{"formula": "HfTaCAs", "sg": "P-6m2", "xc": "r²SCAN", "incompressibility [GPa]": 210}
{"formula": "RbCdBrCl2", "sg": "P4/mmm", "xc": "r2SCAN+rVV10", "distance between the nearest cadmium and chlorine atoms [Å]": 2.59, "distance between the nearest cadmium and bromine atoms [Å]": 2.73, "distance between the nearest rubidium and bromine atoms [Å]": 3.66}
{"formula": "Cs2TlCrF6", "sg": "Fm-3m", "xc": "r2SCAN+U", "atomic volume [Å³ per atom]": 19}
{"formula": "K2VBr4", "sg": "Cmmm", "xc": "r2SCAN+U+rVV10", "E_f [eV atom⁻¹]": -1.6}